DFT results

InZrCl4F [C2/m, no. 12] by r2SCAN+rVV10 -> magnetization M 0.0 μB per atom